Computed values

| Compound | System | Functional | Result |
|---|---|---|---|
| prereaction complex in the gas-phase formation of Mo(NHSi(OSiH3)3)(OH)F4 from MoOF4 and Si(NH2)(OSiH3)3 | singlet; second reactant: a molecular model of an amino group on oxide; surface modeled: silicon oxynitride | ωB97X-D3(BJ) | entropy with respect to the infinitely separated reactants (298 K, 1 bar) -201.1 J/(mol K); Hirshfeld partial charge summed over the first reactant's atoms -0.12 e |
| product complex of the gas-phase reaction Hf(CH3O)(MeCp)2(CH3) + C6H5OH → Hf(OC6H5)(MeCp)2(CH3) + CH3OH | singlet; second reactant: a molecular model of a phenolic hydroxyl; surface modeled: an oxidised carbon mask, or a resist | ωB97X-D3(BJ) | entropy with respect to the infinitely separated reactants (298 K, 1 bar) -185.0 J/(mol K); Hirshfeld partial charge summed over the first reactant's atoms 0.10 e |
| product complex of the gas-phase ligand exchange Ir(acac)(CO)2 + AlH(CH3)2 → IrH(CO)2 + Al(acac)(CH3)2 | singlet; acac: acetylacetonate | ωB97X-D3(BJ) | entropy with respect to the infinitely separated reactants (298 K, 1 bar) -180.3 J/(mol K); Hirshfeld partial charge summed over the first reactant's atoms 0.00 e |
| the reactant complex of the gas-phase reaction HN(CH3)2 + Si(OCH3)(OSiH3)3 → Si(OH)(OSiH3)3 + N(CH3)3 | singlet; second reactant: a molecular model of a methoxy group; surface modeled: silica | ωB97X-D3(BJ) | entropy with respect to the infinitely separated reactants (298 K, 1 bar) -190.8 J/(mol K); Hirshfeld partial charge summed over the first reactant's atoms 0.10 e |
| an intermediate of the gas-phase ligand exchange WOCl4 + BH3 → WH(O)Cl3 + BH2Cl | singlet, with both the old and the new bonds | ωB97X-D3(BJ) | entropy with respect to the infinitely separated reactants (298 K, 1 bar) -147.7 J/(mol K); length of the extra tungsten-boron bond connecting the two reaction partners 2.70 Å; Mayer bond order (MBO) of the additional W–B bond linking the reactants 0.20; Hirshfeld partial charge summed over the first reactant's atoms 0.16 e |
| ligand-exchange intermediate for Ir(CH2CHCH2)(CO)3(g) + AlH3(g) → IrH(CO)3(g) + AlH2(CH2CHCH2)(g) | singlet, with both the old and the new bonds, off the path | ωB97X-D3(BJ) | entropy with respect to the infinitely separated reactants (298 K, 1 bar) -152.7 J/(mol K); length of the extra iridium-aluminum bond connecting the two reaction partners 3.00 Å; Mayer bond order (MBO) of the additional Ir–Al bond linking the reactants 0.16; Hirshfeld partial charge summed over the first reactant's atoms 0.09 e |
| reactant complex of the gas-phase oxygen transfer Ru(chd)(CO)2 + N2O → RuO(chd)(CO)2 + N2 | singlet; chd: 1,3-cyclohexadiene | ωB97X-D3(BJ) | entropy with respect to the infinitely separated reactants (298 K, 1 bar) -150.5 J/(mol K); length of the extra ruthenium-nitrogen bond connecting the two reaction partners 2.14 Å; Mayer bond order (MBO) of the additional Ru–N bond linking the reactants 0.19; Hirshfeld partial charge summed over the first reactant's atoms -0.05 e |
| the product complex of the gas-phase ligand exchange MoF6 + Al(CH3)3 → Mo(CH3)F5 + Al(CH3)2F | singlet | ωB97X-D3(BJ) | entropy with respect to the infinitely separated reactants (298 K, 1 bar) -178.2 J/(mol K); length of the extra fluorine-aluminum bond connecting the two reaction partners 1.84 Å; Mayer bond order (MBO) of the additional F–Al bond linking the reactants 0.50; Hirshfeld partial charge summed over the first reactant's atoms -0.13 e |